Simulation summary

Experiment gives CoSe2 (Pa-3) a density of 7.1618 g/cm³ (300 K). With r2SCAN+rVV10, we obtain for cobalt diselenide (P-3m1) a mass per unit volume of 6.77 g/cm3, a crystal binding energy relative to isolated atoms of 3.77 eV per atom and a Fermi-level density of states of 0.547 per eV per atom.

Experimentally, Cs2Se (phase not stated) has a density of 4.39 g/cm³ (pycnometric) and a cohesive energy of 2.85 eV per atom (heats of formation). With r2SCAN, we obtain for Cs2Se (Pnma) a mass per unit volume of 4.26 g/cm3, an E_hull (compound itself excluded from the hull) of -170 meV atom⁻¹ and a crystal binding energy relative to isolated atoms of 2.58 eV per atom.

With r2SCAN+rVV10, we obtain for ZnFeZrS7 (Pm) (no spin) a mass per unit volume of 4.07 g/cm3, a crystal binding energy relative to isolated atoms of 4.15 eV per atom and a Fermi-level density of states of 0.165 per eV per atom.

As measured, WBe2 (P63/mmc) has a density of 10.744 g/cm³ (X-ray density). Calculations on WBe2 (P6/mmm) with r2SCAN yield a mass per unit volume of 11.02 g/cm3, an E_hull (compound itself excluded from the hull) of 202 meV atom⁻¹, a crystal binding energy relative to isolated atoms of 5.30 eV per atom and a Fermi-level density of states of 0.21 per eV per atom.

As measured, Ni2Si (Pnma) has a density of 7.4 g/cm³ (300 K). With r2SCAN, we obtain for orthorhombic dinickel silicide a mass per unit volume of 7.56 g/cm3, a crystal binding energy relative to isolated atoms of 5.19 eV per atom and a Fermi-level density of states of 0.472 per eV per atom.

Calculations on MgRu3Sb3 (Cm) with r2SCAN+rVV10 yield a mass per unit volume of 9.14 g/cm3, an E_hull (compound itself excluded from the hull) of 88 meV atom⁻¹, a crystal binding energy relative to isolated atoms of 4.52 eV per atom and a Fermi-level density of states of 0.33 per eV per atom.

With r2SCAN+rVV10, we obtain for PtSb4Si4Te11 (P1) a mass per unit volume of 5.91 g/cm3, an E_hull (compound itself excluded from the hull) of 79 meV atom⁻¹ and a crystal binding energy relative to isolated atoms of 3.33 eV per atom.

With r2SCAN+U, we obtain for BaFe4O7 (P-31c) a mass per unit volume of 4.91 g/cm3.

In the lab, MgSe (phase not stated) shows a density of 4.21 g/cm³ and a cohesive energy of 662 kJ/mol (heats of formation). Calculations on zinc-blende magnesium selenide with r2SCAN+rVV10 yield a mass per unit volume of 3.29 g/cm3, an E_hull (compound itself excluded from the hull) of 24 meV atom⁻¹ and a crystal binding energy relative to isolated atoms of 3.71 eV per atom.

Calculations on YTi4N5 (R-3m) with r2SCAN yield a mass per unit volume of 5.62 g/cm3, an E_hull (compound itself excluded from the hull) of 137 meV atom⁻¹, a crystal binding energy relative to isolated atoms of 6.49 eV per atom and a Fermi-level density of states of 0.13 per eV per atom.

Calculations on RuO3 (P21/c) with r2SCAN+rVV10 yield a mass per unit volume of 5.73 g/cm3, a crystal binding energy relative to isolated atoms of 4.63 eV per atom and a Fermi-level density of states of 0.438 per eV per atom.

Calculations on Cu11O6 (P21/c) with r2SCAN yield a mass per unit volume of 7.17 g/cm3, a crystal binding energy relative to isolated atoms of 3.98 eV per atom and a Fermi-level density of states of 0.224 per eV per atom.

Calculations on Sn3S5 (Pnma) with r2SCAN+rVV10 yield a mass per unit volume of 4.33 g/cm3, an E_hull (compound itself excluded from the hull) of 32 meV atom⁻¹ and a crystal binding energy relative to isolated atoms of 3.71 eV per atom.

Calculations on LiBeTiF7 (P213) with r2SCAN+U yield a mass per unit volume of 2.27 g/cm3 and an E_hull (compound itself excluded from the hull) of 15 meV atom⁻¹.

With PBEsol, we obtain for Re3Co (Pm-3n) a mass per unit volume of 18.93 g/cm3, an E_hull (compound itself excluded from the hull) of 183 meV atom⁻¹ and a Fermi-level density of states of 0.62 per eV per atom.

Calculations on RbZnSb (P-6m2) with r2SCAN+rVV10 yield a mass per unit volume of 4.58 g/cm3, an E_hull (compound itself excluded from the hull) of 5 meV atom⁻¹ and a crystal binding energy relative to isolated atoms of 2.26 eV per atom.

Calculations on Cu2Fe2WS5 (P-1) with r2SCAN+rVV10 yield a mass per unit volume of 5.58 g/cm3, an E_hull (compound itself excluded from the hull) of 73 meV atom⁻¹, a crystal binding energy relative to isolated atoms of 4.72 eV per atom and a Fermi-level density of states of 0.13 per eV per atom.

Calculations on CoGaB (Pmma) with r2SCAN yield a mass per unit volume of 7.03 g/cm3, an E_hull (compound itself excluded from the hull) of 81 meV atom⁻¹, a crystal binding energy relative to isolated atoms of 4.72 eV per atom and a Fermi-level density of states of 0.33 per eV per atom.

Calculations on Fe2Ni2Ir (I4/mmm) with r2SCAN yield a mass per unit volume of 11.63 g/cm3, an E_hull (compound itself excluded from the hull) of 53 meV atom⁻¹, a crystal binding energy relative to isolated atoms of 5.26 eV per atom and a Fermi-level density of states of 0.42 per eV per atom.

Calculations on Ta2Mn4Al3C3 (Cmcm) with r2SCAN yield a mass per unit volume of 8.12 g/cm3, an E_hull (compound itself excluded from the hull) of 84 meV atom⁻¹, a crystal binding energy relative to isolated atoms of 5.52 eV per atom and a Fermi-level density of states of 0.42 per eV per atom.

With r2SCAN, we obtain for MoNi4P (P-62m) a mass per unit volume of 8.76 g/cm3, an E_hull (compound itself excluded from the hull) of 110 meV atom⁻¹, a crystal binding energy relative to isolated atoms of 4.81 eV per atom and a Fermi-level density of states of 0.87 per eV per atom.

With r2SCAN+rVV10, we obtain for Zn2SnTe4 (Pmn21) a mass per unit volume of 5.68 g/cm3, an E_hull (compound itself excluded from the hull) of 33 meV atom⁻¹ and a crystal binding energy relative to isolated atoms of 2.74 eV per atom.

With r2SCAN+U, we obtain for Ca4TiO5 (C2/m) a mass per unit volume of 3.43 g/cm3 and an E_hull (compound itself excluded from the hull) of 65 meV atom⁻¹.

When Mg2VO4 (spinel, Fd-3m) is measured, the density is 3.66 g/cm³ (X-ray density). With r2SCAN, we obtain for Mg2VO4 (P21/m) a mass per unit volume of 3.75 g/cm3, an E_hull (compound itself excluded from the hull) of 131 meV atom⁻¹, a crystal binding energy relative to isolated atoms of 5.51 eV per atom and a Fermi-level density of states of 0.22 per eV per atom.

With r2SCAN+U+rVV10, we obtain for molybdenum oxytribromide (P42nm) a mass per unit volume of 4.59 g/cm3 and an E_hull (compound itself excluded from the hull) of 17 meV atom⁻¹.

Calculations on Cs2SrSnI6 (P21/c) with r2SCAN yield a mass per unit volume of 4.19 g/cm3, an E_hull (compound itself excluded from the hull) of 18 meV atom⁻¹ and a crystal binding energy relative to isolated atoms of 2.87 eV per atom.

Calculations on La4NiSb5 (P-4m2) with r2SCAN+rVV10 yield a mass per unit volume of 6.67 g/cm3, an E_hull (compound itself excluded from the hull) of 84 meV atom⁻¹, a crystal binding energy relative to isolated atoms of 4.77 eV per atom and a Fermi-level density of states of 0.44 per eV per atom.

With r2SCAN, we obtain for Nd2PdBi (C2/c) (no spin) a mass per unit volume of 8.74 g/cm3 and a Fermi-level density of states of 0.759 per eV per atom.

With r2SCAN, we obtain for Li3ScNi2 (Cm) a mass per unit volume of 3.00 g/cm3, an E_hull (compound itself excluded from the hull) of 29 meV atom⁻¹, a crystal binding energy relative to isolated atoms of 3.23 eV per atom and a Fermi-level density of states of 0.55 per eV per atom.

With r2SCAN, we obtain for SrNbWO6 (Pnma) a mass per unit volume of 6.39 g/cm3, an E_hull (compound itself excluded from the hull) of 44 meV atom⁻¹, a crystal binding energy relative to isolated atoms of 6.53 eV per atom and a Fermi-level density of states of 0.12 per eV per atom.

Measurements on NiSi (B31 (MnP type), Pnma) find a density of 5.86 g/cm³. Calculations on nickel monosilicide (Pmmn) with r2SCAN yield a mass per unit volume of 6.37 g/cm3, an E_hull (compound itself excluded from the hull) of 61 meV atom⁻¹, a crystal binding energy relative to isolated atoms of 5.07 eV per atom and a Fermi-level density of states of 0.25 per eV per atom.

Calculations on BaMgAsF (P63mc) with r2SCAN+rVV10 yield a mass per unit volume of 4.37 g/cm3, an E_hull (compound itself excluded from the hull) of 55 meV atom⁻¹ and a crystal binding energy relative to isolated atoms of 4.29 eV per atom.